compound, space group, case, observed, method, remark, result
SrZrSe3, Pnma, +0.5% uniaxial strain along [001], -, r2SCAN meta-GGA, -, maximum first-shell Sr–neighbour separation r_max 3.483 Å; average strain perpendicular to the loading direction -0.171 %
MoSe8Ti2Zr, "C2/m, monoclinic", "+3% biaxial strain in the (100) plane, other dimensions held", -, r²SCAN+rVV10, -, magnetization M 0.17 μB/atom
NpAu2Ge2, I4/mmm, -, -, DFT-LDA, not the ground state, magnetization M 0.81 μB/atom
InLaS2, "R-3m, rhombohedral", at 1 GPa, -, PET-OMAD-S (machine-learned potential), -, atomic volume 26.6 Å^3/atom
BaCoHO2, "P4/mmm, tetragonal", -, -, AM05, -, atomic volume 11.5 Å^3/atom
InNaO2, "R-3m, rhombohedral", -0.8% uniaxial strain along [1-100], -, DFT (PBEsol), -, atomic volume 12.4 Å^3/atom
Mg2Pb5S5Se2, R3m, -, -, PET-OMAD-S (machine-learned potential), without LO-TO splitting, highest Γ-point phonon frequency 293 1/cm
V3MnGa2C2, P-6m2, -, -, DFT (PBEsol), -, atomic volume 11.5 Å^3/atom
CoScSi2Ta, "C2/m, monoclinic", +1% biaxial strain in the (010) plane, -, r2SCAN meta-GGA, -, cell parameter a 9.596 Å; lattice constant b 3.842 Å; c-axis lattice parameter 9.196 Å; D_calc 7.623 g/cc; nearest-neighbor distance averaged over all atoms 2.409 Å; minimum first-shell distance around Sc 2.635 Å
C8H6BrN3O2, P-1, -1.2% biaxial strain in the (001) plane, -, DD-r²SCANH, -, calculated bandgap energy 5.34 eV
O7Y5, "C2/m, monoclinic", -, -, r2SCAN meta-GGA, -, atomic volume 13.7 Å^3/atom
Au2PdTa3Zn6, "Cmmm, orthorhombic", -, -, PET-OMat-S (machine-learned potential), -, Hill shear modulus 48.37 GPa; VRH-averaged elastic modulus E 129.9 GPa; Poisson's ratio (Voigt–Reuss–Hill average) 0.343; aggregate compressional wave velocity VP 4.029 km/s; transverse wave speed cT in a polycrystalline solid 1.968 km/s; Debye temperature derived from elastic moduli 261.7 K
B2Ni3Pd, "Fmm2, orthorhombic", -2% uniaxial strain along [100], -, BEEF-vdW, -, atomic volume 9.7 Å^3/atom
Na2LiWO3H3, R3, -, -, r2SCAN meta-GGA, -, atomic volume 12.2 Å^3/atom
L12 Pt3In, Pm-3m, "+1.6% uniaxial strain along [110], other dimensions held", -, DFT-LDA, -, DOS near EF (about ±0.2 eV) 0.748 states/eV per atom; mean carrier speed at the Fermi energy 3.971 10⁵ m/s; strain-induced change in total energy 4.395 meV/atom; uniaxial stress σ (positive in tension) 5.144 GPa
AuC2Hf4Hg, "P-6m2, hexagonal", -, -, MACE-MPA-0 (machine-learned potential), -, lowest zone-center optical phonon frequency (negative if imaginary) 39.97 1/cm
CoLa2Pb4Ru3, "P-4m2, tetragonal", -, -, HSE06 hybrid DFT, -, calculated bandgap energy 0.00 eV
Mo3S8V, "Pmm2, orthorhombic", -, -, rVV10, -, DOS near EF (about ±0.4 eV) 0.312 states/eV per atom; Hill shear modulus 33.22 GPa; VRH-averaged elastic modulus E 83.50 GPa; Poisson's ratio (Voigt–Reuss–Hill average) 0.257
HfS6Sn2, -, "sheet, +4.8% biaxial strain in its plane", -, SCAN, -, EA 5.83 eV
C6N6Na2Pt, "P-31m, trigonal", +1.5% biaxial strain in the (0001) plane, -, HSE06 hybrid DFT, -, (0001) out-of-plane strain -1.445 %
In2AlN2As, Cm, -, -, r2SCAN meta-GGA, -, formation energy -0.39 eV/atom
Zn2SeTe, R3m, R3m order with 12% unlike pairs, "ZnSe0.5Te0.5 (alloy, F-43m): band gap = 2.12 eV", HSE06 hybrid DFT, -, calculated bandgap energy 1.39 eV
Ga4Se3Te, "Cm, monoclinic", +0.8% uniaxial strain along [010], -, r²SCAN+D3(BJ), -, atomic volume 26.2 Å^3/atom
Cu3Ti2, "P4/nmm, tetragonal", +2.4% biaxial strain in the (001) plane, "unstrained Cu3Ti2 (Cu3Ti2 type, P4/nmm): a = 3.14 Å", r2SCAN meta-GGA, -, cell parameter a 3.193 Å; c-axis lattice parameter 13.64 Å; D_calc 6.841 g/cc; nearest-neighbor distance averaged over all atoms 2.601 Å; minimum first-shell distance around Cu 2.573 Å; maximum first-shell Cu–neighbour separation r_max 3.193 Å